DFT results

transition-state theory on rev-vdW-DF2//r2SCAN+rVV10 gives tricarbonyl(cycloheptatriene)molybdenum adsorbed on a full inhibitor layer of acetylacetone (enol) (bound by Hacac → C5H7O2* + ½ H2; 3.4 per nm²) on bare TiN(100) surface (surface cell area 1.78 nm², p = 10 Pa) (remark: not checked against measurements; its electronic state is in doubt; with estimated vibrations) a log10 θ_mol,eq (fractional, non-reactive) at 250 °C of -9.9. transition-state theory on optB88-vdW//r2SCAN+rVV10 predicts that tetrakis(dimethylamido)hafnium adsorbed on a full inhibitor layer of 1-hexyne (bound by BuCCH + OH* → C6H9* + H2O; 5.0 per nm²) on non-crystalline HfO₂ with 6.7 surface OH groups per square nanometer (surface cell area 1.19 nm², p = 10 Pa) (remark: not checked against measurements; one patch of a glass that a learned potential made; with estimated vibrations) has a log10 θ_mol,eq (fractional, non-reactive) at 250 °C of -5.8.